Calculated properties

Within r2SCAN+rVV10, an individual Ge atom on the (100) surface of Cu is found to have a distance to the nearest Cu atom (at the easiest hop's saddle) of 2.27 Å, a height above the clean surface's outermost atom (at the easiest hop's saddle) of 1.78 Å, a Bader charge (at the easiest hop's saddle) of 0.15 e and a magnitude of its Hirshfeld spin moment (at the easiest hop's saddle) of 0.00 μB.